The reaction Si-O + HCl → Si-Cl + H-O of one molecule with one Si-O bond in F-doped silicon oxide (SiOF) with 7 at.% F (amorphous Si36F8O68 model) (one representative site, d(Si–O) = 1.6 Å, ∠Si–O–Si = 136°, attacked Si bound to 3 O + 1 F, leaving O to 2 Si) was studied in PBE0-D3(BJ) on r2SCAN+rVV10 geometries (remark: the glass is a bond-switching model; the highest of 2 saddles), where its computed gamma-point energy gap of the simulation cell at the TS geometry equals 7.20 eV. The reaction Si-O + HF → Si-F + H-O of one molecule with one Si-O bond in organosilicate glass (SiCOH) with CH2 as a quarter of its bridges (modelled as Si32C16O48H32) (at one 1.63 Å bond picked for a low transition state, with the attacked Si bonded to 3 O and 1 C, and the leaving O to 2 Si at an angle of 138° to the bond) was studied in r2SCAN+rVV10 (remark: the glass is a bond-switching model; the highest of 2 saddles), where its computed gamma-point energy gap of the simulation cell at the TS geometry equals 5.45 eV. Within PBE0-D3(BJ) on r2SCAN+rVV10 geometries, the reaction Al-O + HF → Al-F + H-O of one molecule with one Al-O bond in Zr2Al2O7 (amorphous) (reaction at Al in 6-fold O coordination, cleaving a representative 1.85 Å bond to O that is linked to 2 Al and 1 Zr at 111° and 114° to the cleaved bond) (remark: a learned potential made the glass; the molecule falls apart with no barrier; the attacked bond doesn't fully break) is found to have a computed Eg(Γ) of the product cell of 5.95 eV. The reaction Si-N + H2 → Si-H + H-N of one molecule with one Si-N bond in amorphous Si44N62H26 (a model of SiN:H at 20 at.% H concentration) (single typical site: bond length 1.71 Å, Si under attack with 4 N neighbors, departing N with 3 Si neighbors and angles to the bond of 111° and 131°) was studied in r2SCAN+rVV10 (remark: the glass is a bond-switching model; the highest of 2 saddles; the attacked bond doesn't fully break), where its computed gamma-point energy gap of the simulation cell at the TS geometry equals 3.94 eV. The reaction Si-CH3 + HBr → Si-Br + CH4 of one molecule with one Si-CH3 bond in amorphous SiCN:H with a hydrogen content of 39 at.% (simulation cell Si36N22C28H54) (one bond chosen for a low TS, 1.87 Å long, coordination 1 N + 3 C at the attacked Si and 3 H + 1 Si at the leaving C, angles to the bond at that C 111°, 111°, 112°) was studied in PBE0-D3(BJ) on r2SCAN+rVV10 geometries (remark: the glass is a bond-switching model), where its computed zone-center band gap of the bare supercell before adding the molecule equals 5.39 eV, its computed supercell band gap at Γ with the unreacted molecule nearby equals 5.30 eV and its computed Eg(Γ) of the product cell equals 5.36 eV. Within PBE0-D3(BJ) on r2SCAN+rVV10 geometries, the reaction Si-CH3 + HCl → Si-Cl + CH4 of one molecule with one Si-CH3 bond in a-SiC:H with 42 at.% H (modeled as Si40C44H60) (at one 1.87 Å bond picked for a low transition state, with the attacked Si bonded to 1 H and 3 C, and the leaving C to 3 H and 1 Si at angles of 107°, 112° and 114° to the bond) (remark: the glass is a bond-switching model) is found to have a computed zone-center band gap of the bare supercell before adding the molecule of 4.32 eV, a computed supercell band gap at Γ with the unreacted molecule nearby of 4.33 eV, a computed gamma-point energy gap of the simulation cell at the TS geometry of 3.53 eV and a computed Eg(Γ) of the product cell of 4.30 eV. Within PBE0-D3(BJ) on r2SCAN+rVV10 geometries, the reaction B-N + H2 → B-H + H-N of one molecule with one B-N bond in threefold-coordinated (sp²) amorphous BN (single typical site: bond length 1.46 Å, B under attack with 3 N neighbors, departing N with 3 B neighbors and angles to the bond of 119° and 129°) (remark: the glass is a bond-switching model; the attacked bond doesn't fully break) is found to have a computed gamma-point energy gap of the simulation cell at the TS geometry of 3.99 eV and a computed Eg(Γ) of the product cell of 3.91 eV. The reaction P=O + NH3 → P(NH2)-OH of one molecule with one P=O bond in PSG with a 1:8 P:Si atomic ratio (modeled as Si32P4O74) (for a typical P=O bond of 1.46 Å, d(P–O) = 1.46, 1.55, 1.57, 1.57 Å at the attacked P, doubly bonded O coordinated to 1 P) was studied in r2SCAN+rVV10 (remark: the glass is a bond-switching model), where its computed zone-center band gap of the bare supercell before adding the molecule equals 5.85 eV, its computed supercell band gap at Γ with the unreacted molecule nearby equals 5.71 eV, its computed gamma-point energy gap of the simulation cell at the TS geometry equals 4.97 eV and its computed Eg(Γ) of the product cell equals 5.66 eV.